Calculated properties

Calculations on the (11-20) surface plane of trigonal In3P2As (space group P3m1, trigonal) (slab thickness = 4.2 Å) with r²SCAN yield an electron affinity (EA) of 3.49 eV.